AgCa$_{2}$MoO$_{6}$ (C2/m) by PBEsol → cell volume per atom 13 Å³/atom
HgPb$_{5}$S$_{6}$ (C2/m), +0.8% biaxial strain in the (001) plane by HSE06 (remark: doubtful) → harmonic mean of the directional hole effective masses 0.480 m_0
AuSTeY (R$\bar{3}$m), on the lattice of LaAuSTe by rev-vdW-DF2 → N(E) within ~0.2 eV of E$_{F}$ 0.025 states/eV per atom
CdZn2Te3 (P3m1) by HSE06 → calculated E$_{g}$ 1.7 eV
F$_{6}$NiSn$_{2}$ (P$\bar{3}$), spins alternating (10-11) planes by HSE06 → highest spin magnetic moment among all atomic sites 1.793 μ_B
Ta2MnAu9 (P4/mmm) by LDA (VWN) → N(E) within ~0.4 eV of E$_{F}$ 1.144 states/eV per atom, spin polarization around the Fermi energy -16.93 %, highest spin magnetic moment among all atomic sites 4.121 μ_B
Pd$_{2}$Si$_{2}$Sr (P4/nmm), +1.12% shear strain between [001] and [110] by r2SCAN+D3(BJ)-ATM → N(E) within ~0.2 eV of E$_{F}$ 0.426 states/eV per atom, strain energy per atom 0.424 meV per atom, shearing stress (τ) 0.668 GPa
HgMnSSe (Cm) by SevenNet-l3i5 (machine-learned potential) → lowest optical phonon frequency at Γ (imaginary shown as negative) 17.63 1/cm